Crystal  Symmetry  experiment  Theory  Result
Ba₄GeSiS₈  #26  -  r²SCAN and r²SCAN+rVV10  index of refraction for a-polarized light 2.237; n (E ∥ b) 2.152; n_c 2.222
Mg2AsN3  Cmc21  -  r2SCAN  index of refraction for a-polarized light 2.077; n (E ∥ b) 2.075; n_c 2.144
InP₄N₇  #31  -  r2SCAN  index of refraction for a-polarized light 2.245; n (E ∥ b) 2.206; n_c 2.192
C6H6CaCl2N2O  Pc  -  r2SCAN  refractive index with the optical electric field at polar angle 65° from the z-axis and azimuthal angle 0° from the x-axis 1.502; n (E ∥ b) 1.663; refractive index with the optical electric field at polar angle 25° from the z-axis and azimuthal angle 180° from the x-axis 1.709
V₂YLaO₈  #119  -  r2SCAN  ordinary refractive index 1.921; n_c 2.116
Be₂TeSe  #122  -  r2SCAN  ordinary refractive index 2.513; n_c 2.517
Ge₂Ta₂O₇  #36  -  r2SCAN  index of refraction for a-polarized light 2.324; n (E ∥ b) 2.319; n_c 2.265
Cu₂SrBaS₂F₂  #99  -  r2SCAN  ordinary refractive index 2.346; n_c 2.002
AlMg₂BiO₆  #146  -  r2SCAN  ordinary refractive index 2.051; n_c 2.073
TiZr₂Pb₃O₉  #8  -  r2SCAN  refractive index with the optical electric field at polar angle 31° from the z-axis and azimuthal angle 180° from the x-axis 2.345; n (E ∥ b) 2.410; refractive index with the optical electric field at polar angle 59° from the z-axis and azimuthal angle 0° from the x-axis 2.416
CuAlP2Se6  R3  -  r²SCAN and r²SCAN+rVV10  ordinary refractive index 3.066; n_c 2.237
AlPO4  I-4  AlPO4 (phase not stated): refractive index 1.5243 (single crystal, at 600 nm, in the basal plane, 298 K); AlPO4 (quartz type, P3121): refractive index 1.53 (at 589 nm, along c)  r2SCAN  ordinary refractive index 1.445; n_c 1.448
InBiS₃  #40  -  r²SCAN and r²SCAN+rVV10  index of refraction for a-polarized light 3.047; n (E ∥ b) 2.518; n_c 2.906
Ba₂Se₃S  #1  -  r²SCAN and r²SCAN+rVV10  refractive index with the optical electric field at polar angle 1° from the z-axis and azimuthal angle 135° from the x-axis 2.090; refractive index with the optical electric field at polar angle 89° from the z-axis and azimuthal angle −15° from the x-axis 2.249; refractive index with the optical electric field at polar angle 89° from the z-axis and azimuthal angle −105° from the x-axis 2.971
MgSrBaAsP  #36  -  r2SCAN  index of refraction for a-polarized light 2.731; n (E ∥ b) 2.715; n_c 2.757
AgCN  #160  refractive index 1.685 (trigonal, at 589 nm, in the basal plane), refractive index 1.94 (at 589 nm, along c, 298 K)  r2SCAN  ordinary refractive index 1.767; n_c 2.138